crystal, system, method, result
gaseous Ru(MeCp)(dmpd), "dmpd: 2,4-dimethylpentadienyl", PBE0-D3(BJ), "r_min(Ru–C), centre to ligand 2.147 Å; longest center-to-ligand Ru-C distance 2.233 Å; IAO partial charge of the central Ru atom 0.66 e; central-atom Ru charge from Bader charge analysis 0.68 e"
gaseous Ru(CO)3(NH3)⁺, "doublet, cation of: amminetricarbonylruthenium", ωB97X-D3(BJ), shortest distance from the central ruthenium atom to a ligand carbon atom 1.911 Å; longest center-to-ligand Ru–C distance 1.990 Å; Ru–N distance 2.194 Å; minimum bond angle θ(C–Ru–C) 89 °; largest C–Ru–C bond angle 178 °; minimum bond angle θ(C–Ru–N) 91 °